Simulation summary

* Au1 Bi1 F2 O1 [P2$_1$/m], treated as non-magnetic: r²SCAN+rVV10 crystal density 9.83 g/cm3, atomisation energy per atom 3.72 eV/atom
* Cu2AlS3 [Cc]: DFT-r2SCAN crystal density 3.83 g/cm3, decomposition energy ΔE$_d$ (compound minus competing phases) 3 meV atom⁻¹, atomisation energy per atom 4.12 eV/atom, N(E$_F$) 0.56 per eV per atom
* CuMg3SbF5 [P21]: r²SCAN+rVV10 crystal density 4.46 g/cm3, decomposition energy ΔE$_d$ (compound minus competing phases) 59 meV atom⁻¹, atomisation energy per atom 4.58 eV/atom, N(E$_F$) 0.06 per eV per atom
* Lu2Ta5V3Fe20 [I-4m2]: DFT-r2SCAN crystal density 10.21 g/cm3, atomisation energy per atom 5.24 eV/atom, N(E$_F$) 0.933 per eV per atom
* Li$_2$CuO$_2$ (dilithium cuprate) [Immm]: r²SCAN+U crystal density 3.74 g/cm3, decomposition energy ΔE$_d$ (compound minus competing phases) -48 meV atom⁻¹ [experiment: density = 3.68 g/cm³ (single crystal, X-ray diffraction)]
* TaNF2 [P4/nmm]: r²SCAN+rVV10 crystal density 8.43 g/cm3, decomposition energy ΔE$_d$ (compound minus competing phases) 204 meV atom⁻¹, atomisation energy per atom 6.14 eV/atom
* B2 Be1 N2 [R$\bar{3}$m]: DFT-r2SCAN crystal density 3.19 g/cm3, decomposition energy ΔE$_d$ (compound minus competing phases) 534 meV atom⁻¹, atomisation energy per atom 5.77 eV/atom
* O7 Sb1 W1 Y1 [P2$_1$/c]: r²SCAN+rVV10 crystal density 6.72 g/cm3, atomisation energy per atom 6.09 eV/atom
* Ag1 Au1 Cu1 Na1 S2 [P2/c]: DFT-r2SCAN crystal density 6.43 g/cm3, decomposition energy ΔE$_d$ (compound minus competing phases) 23 meV atom⁻¹, atomisation energy per atom 3.35 eV/atom
* Mo1 Ni1 Si1 [Pnma]: DFT-r2SCAN crystal density 8.06 g/cm3, atomisation energy per atom 5.47 eV/atom, N(E$_F$) 0.547 per eV per atom
* HfZr2 [P63/mmc]: DFT-r2SCAN crystal density 8.65 g/cm3, atomisation energy per atom 5.91 eV/atom, N(E$_F$) 0.733 per eV per atom
* Fe1 Mo1 O4 Sc1 [Imma]: r²SCAN+U crystal density 5.09 g/cm3